Calculated properties

Task: estimate the PBEsol result for a (11-20) slab of CoPdNi5 [R3m, rhombohedral] (5.0 Å thick film).
Answer: vacuum work function 4.63 eV

Task: estimate the vdW-DF2 result for V5InB2 [Immm, orthorhombic].
Answer: enthalpy of formation -0.10 eV per atom